We ran HSE03 on MgScAlO₄ in R3m, #160 (at a (0001) biaxial strain of +0.5%, indices referred to the ordered structure's axes) and found that its computed widest gap near the Fermi level is 5.582 eV and its computed gap between filled and empty levels is 5.582 eV.
We ran DFT (LDA) on the (110) face of AgCuNiSn in F-43m, #216 (slab thickness = 8.9 Å) and found that its work function is 4.7 eV.
When a (10-10)-oriented film of KSnAs (with a thickness of about 7 Å) is calculated with DFT (r2SCAN), the electron affinity is 2.7 eV.
We ran optB88-vdW on a neutral Si monovacancy (site 1 of 7) in GeSi₇ in C2/m, #12 (32-atom host supercell, Ge-rich regime) (remark: doubtful: it includes the strain energy of another functional's geometry) and found that its formation energy is 3.2 eV.
We ran PET-OMat-S (machine-learned potential) on Si3GeSn2 in Imm2 and found that its formation energy is 0.1 eV per atom.
We ran DFT-PBE on Ga₂Al₂N₃P in Pmm2, #25 and found that its density of states within about 0.4 eV of the Fermi level is 0.041 states/eV per atom.
We ran DFT (LDA) on Cu₃TaSeS₃ in R3m, #160 (remark: doubtful: it includes the strain energy of another functional's geometry) and found that its energy of mixing from Cu3TaS4 and Cu3TaSe4 in the P-43m structure is -3.408 meV/atom.
We ran DFT (r2SCAN) on a neutral Sn monovacancy in HfSn₃S₈ in R-3m, #166 (24-atom supercell, elemental reference states) and found that its formation energy is 2.8 eV.